DFT results

SiH3N(CH3)2* dissociation to SiH2N(CH3)2* + H* over Si-precovered, Si-terminated NbSi2(10-12) (13.7 adatoms/nm²), 1.53 nm² surface supercell by rev-vdW-DF2 (remark: the layer has a lower arrangement that the search missed; the barrier may be too high, as the path starts above the reactants' lowest state) => breaking Si-H bond distance at the TS 1.71 angstrom, absolute value of the transition-state imaginary frequency, frozen slab 119 cm^-1, q_Bader(ads) at the TS -0.15 e, zero-point vibrational energy correction to the forward reaction barrier -0.09 eV
dissociation of adsorbed Si3H8 into adsorbed SiH3SiHSiH3 and H on the Cl-covered, Si-terminated NiSi2(111) surface (8.7 Cl nm⁻²), 1.15 nm² surface supercell by rev-vdW-DF2 (remark: the surface itself rearranges) => breaking Si-H bond distance at the TS 2.08 angstrom, absolute value of the transition-state imaginary frequency, frozen slab 815 cm^-1, q_Bader(ads) at the TS -0.23 e, zero-point vibrational energy correction to the forward reaction barrier -0.03 eV
bond scission step Si3H8* → SiH3SiH2SiH2* + H* on the Co/Si-terminated (100) facet of CoSi at an initial coverage of 8.5 Cl* per nm², 1.17 nm² surface supercell by rev-vdW-DF2 (remark: the surface itself rearranges; the layer rearranges into a higher form than its reference, and a lower one may exist) => breaking Si-H bond distance at the TS 2.25 angstrom, absolute value of the transition-state imaginary frequency, frozen slab 416 cm^-1, q_Bader(ads) at the TS 0.02 e, zero-point vibrational energy correction to the forward reaction barrier -0.05 eV
SiH3N(CH3)2* dissociation to SiH2N(CH3)2* + H* over Si-precovered, Si-terminated Mo3Si(110) (8.9 adatoms/nm²), 1.35 nm² surface supercell by rev-vdW-DF2 => breaking Si-H bond distance at the TS 1.76 angstrom, absolute value of the transition-state imaginary frequency, frozen slab 113 cm^-1, q_Bader(ads) at the TS -0.46 e, zero-point vibrational energy correction to the forward reaction barrier -0.08 eV
the reaction SiH2Cl2* → SiHCl2* + H* on Si-terminated C54-TiSi2(111) precovered with 3.9 (Cp) per nm², 1.82 nm² cell by rev-vdW-DF2 (remark: the layer has a lower arrangement that the search missed; the barrier may be too high, as the path starts above the reactants' lowest state; the surface itself rearranges; the layer rearranges into a higher form than its reference, and a lower one may exist; the saddle is mainly another motion than the bond's breaking) => breaking Si-H bond distance at the TS 1.57 angstrom, absolute value of the transition-state imaginary frequency, frozen slab 44 cm^-1, q_Bader(ads) at the TS -0.21 e, zero-point vibrational energy correction to the forward reaction barrier -0.03 eV
H transfer to the surface (SiH3N(CH3)2* → SiH2N(CH3)2* + H*) on the Si-terminated (112) slab of tetragonal MoSi2 with a preadsorbed I layer of 5.6 atoms nm⁻², 1.24 nm² surface supercell by rev-vdW-DF2 (remark: the surface itself rearranges; the layer rearranges into a higher form than its reference, and a lower one may exist; the search may have missed a lower arrangement of the layer) => breaking Si-H bond distance at the TS 1.62 angstrom, absolute value of the transition-state imaginary frequency, frozen slab 114 cm^-1, q_Bader(ads) at the TS -0.17 e, zero-point vibrational energy correction to the forward reaction barrier -0.05 eV
the reaction SiH3N(CH3)2* → SiH2N(CH3)2* + H* on Ni-terminated δ-Ni2Si(100) (axes b < a < c) precovered with 3.8 N(CH3)2 per nm², 1.05 nm² cell by rev-vdW-DF2 (remark: the surface itself rearranges; the layer rearranges into a higher form than its reference, and a lower one may exist) => breaking Si-H bond distance at the TS 2.05 angstrom, absolute value of the transition-state imaginary frequency, frozen slab 427 cm^-1, q_Bader(ads) at the TS -0.04 e, zero-point vibrational energy correction to the forward reaction barrier -0.06 eV
the reaction Si2H6* → SiH3SiH2* + H* on Si-terminated tetragonal WSi2(112) precovered with 16.9 F per nm², 1.24 nm² cell by rev-vdW-DF2 (remark: the layer has a lower arrangement that the search missed; the surface itself rearranges; counts from the reactant's rearranged layer; the top may be too high, as its layer is in a higher form than the reactant's; may include a further rebuilding of the surface) => breaking Si-H bond distance at the TS 1.88 angstrom, absolute value of the transition-state imaginary frequency, frozen slab 685 cm^-1, q_Bader(ads) at the TS -0.07 e, zero-point vibrational energy correction to the forward reaction barrier -0.04 eV